Calculated properties

w-AlN, point defect W$_{Al}$, μ$_{tot}$(q = -1) = 4 μB, μ$_{tot}$(q = -2) = 5 μB by r²SCAN (remark: this method missed its lab check) -> (-/2-) charge transition level above the VBM 4.64 eV, (-/2-) charge transition level below the CBM 0.27 eV
the reaction W(CH2)(CH3)5* → W(CH3)5* + CH2* on W(110) by rev-vdW-DF2 -> ZPE difference between transition state and initial state -0.05 eV
Ge(110), with one H on each top Ge atom, etch step (*Ge)(*GeH)2GeI + I(g) → (*GeH)2GeI2 + *Ge• (I• breaking the Ge-Ge back bond), 1.36 nm² cell by r2SCAN+rVV10 -> new Ge–I bond length in the product 2.57 Å
O vacancy near the interface of Hf$_{0.5}$Zr$_{0.5}$O$_2$/SiO$_2$ on Si(001), 2.7 Å into the amorphous Hf0.5Zr0.5O2 from interface 2, the first interface of SiO2 with Hf0.5Zr0.5O2, at a site bonded to 1 Hf + 2 Zr by HSE (remark: one site in one model; includes a wider rearrangement of the stack; not converged with the cell's size; a lower structure may be missing; this method missed its lab check; includes rebonding) -> mass-weighted atomic displacement on charge capture or emission, ΔQ (+2/0) 30.4 amu^½ Å
surface reaction PtF$_6$(ads) + Si(CH$_3$)$_3$(ads) → PtF$_5$(ads) + SiF(CH$_3$)$_3$(ads) on Pt(111) by r2SCAN+rVV10//rev-vdW-DF2 (remark: the same calculation in rev-vdW-DF2 missed its lab check; the saddle is only one stage's, and another may be higher; a lower minimum lies just before the saddle; DFT didn't follow the whole path) -> barrier height from the separately adsorbed reactants 0.70 eV
Ni on Si's site near the interface of pseudomorphic Si0.75Ge0.25 on Si(001), 1.9 Å into the Si from interface 1, at a site bonded to 4 Si by r²SCAN (remark: one site in one model; shallow levels aren't counted) -> lowest-energy charge state with the Fermi level at the Si$_{0.75}$Ge$_{0.25}$ valence band edge 0.00 e, stable charge state at the CBM of Si$_{0.75}$Ge$_{0.25}$ -1 e
TaN(001)/m-HfO$_2$(001)/TaN(001) stack, Hf atom (bonded to 4 O at 2.01 to 2.10 Å, 1 H at 2.29 Å and 1 N at 2.43 Å; bonded to the added H; 2.5 Å into the monoclinic HfO2(001) from the electrode's outer plane) at interstitial H (1.8 Å into the monoclinic HfO2(001) from the electrode's outer plane) in a stack by PBEsol ΔSCF on r2SCAN geometries (remark: atoms' shifts narrowly missed their lab check; one small model of the interface; the stack has a lower, rebuilt form; a final state screened by an electron from the metal, up to 1 eV under the poorly screened one; the oxide's binding energies are probably too high) -> ΔBE (Hf 4f, Fermi-referenced solid minus vacuum-referenced HfF$_4$ gas) -7.89 eV
(OH + H)/Si(100)-(2×1) (one pair per dimer, all OH on one side of the row), surface Si atom (bonded to 3 Si, and to Si of the adsorbate; 1.5 Å below the adsorbate-free surface's top heavy atom) beside reacted SiH2 (turned into H3OSi (with OH from the slab, on Si)), adsorbed at an areal density of 0.85/nm² by r2SCAN ΔSCF on r2SCAN+rVV10 geometries (remark: its lab check passed, but had no case like this; the surface is metastable, as it has a lower form; other products may be lower) -> E$_B$(Si 2p3/2) (adsorbate-free surface E$_{vac}$ = 0, calibrated to one experimental line) 103.56 eV, E$_B$(Si 2p3/2) − E$_B$(substrate Si 2p3/2) -0.01 eV, Si 2p3/2 BE shift from the substrate line (initial-state part only) -0.15 eV, final-state (screening) contribution to the Si 2p3/2 binding energy shift from the substrate line 0.14 eV
gaseous ZnEt(CF3), name: ethyl(trifluoromethyl)zinc by binary-encounter-Bethe (BEB) theory on G0W0 levels//ωB97X-D3(BJ) (remark: this method missed its lab check) -> peak electron-impact total ionization cross section (TICS) 13.8 Å²
GeH$_4$ on an unsupported h-BN monolayer, molecular adsorption, coverage 0.74 nm⁻² by rev-vdW-DF2//r2SCAN+rVV10 (remark: not checked against measurements) -> adsorbate binding energy E$_b$ (more negative = stronger binding) -0.19 eV
unsupported 4-cation-layer slab model of the rutile (P42/mnm) GeO$_2$ (110) surface, 1 O per face swapped for 2 F each, both faces, 2×1 cell of area 36 Å² by LDA on r2SCAN+rVV10 geometries (remark: not checked against measurements) -> surface energy σ (mean of both faces, relative to the crystal and free HF and H2O at 0 K) 0.54 J/m^2, energy referenced to the bulk rutile-type (P42/mnm) phase and free HF and H$_2$O molecules at 0 K 149.6 meV per cation, energy of the exchange reaction between the bare film and HF, evolving H$_2$O, per O replaced by 2 F (negative if exothermic) -1.656 eV, abs. face-to-face vacuum-level offset 0.00 eV
bare Ru(0001), band of the antisymmetric deformation of CH3 bonded to three Ru (2 modes per cell) at the reacting site after the step InMe3 → InMe2* + Me*, 1.0 nm² cell by r2SCAN+rVV10 (remark: not checked against measurements; the product may have lower forms) -> per-cell infrared absorption intensity for light polarized normal to the surface 0.0 km/mol
ZnTe (space group F$\bar{4}$3m, #216), under [111] uniaxial tensile stress by r²SCAN (remark: on a coarse k-mesh that may miss the band edges) -> band gap at the r2SCAN maximum stress 1.00 eV
β-phase Si$_3$N$_4$(0001) with mixed surface termination, 6.0 NH$_2$ plus 6.0 NH per nm², etch step (*N)2SiF2 + HCl(g) → (*N)SiClF2 + *NH (HCl breaking the Si-N back bond; once the site has reacted with 1 HF; the site also has a dative bond to *NH2), surface area of 1.50 nm² per cell by HSE06-D3(BJ)//r2SCAN+rVV10 (remark: r2SCAN+rVV10 missed its lab check on barriers; a higher saddle may lie on the way; a lower path may exist) -> intrinsic activation energy (relative to the adsorbed reactant) 3.06 eV, transition-state energy relative to the separated reactants 1.96 eV, E$_b$,rev 1.77 eV
Al$_2$SiO$_5$/GaN(0001) interface, Al atom (bonded to 4 O at 1.73 to 1.84 Å and 1 F at 2.10 Å; bonded to the added F; 2.8 Å into the amorphous Al2SiO5 from the interface at the Ga face (0001) of GaN) at a Ga dangling bond (backed by three N) with added F (charge 0; 0.2 Å into the GaN from the interface at the Ga face (0001) of GaN) in a stack by HSE (remark: one small model of the interface) -> IAO atomic charge of aluminum in the electronic ground state 1.33 e
2H-MoS$_2$ (space group P6$_3$/mmc, #194), Ta$_{Mo}$-Va$_{S}$, 2H polytype, at the measured lattice, charge -1, atom: S with 2 Mo at 2.38 Å and 1 Ta at 2.41 Å, 2.4 Å from the defect by HSE06 ΔSCF on r2SCAN geometries (remark: such values missed their lab check, which had only other elements) -> S 2p core-electron binding energy shift (ΔCEBE) relative to the pristine lattice -0.70 eV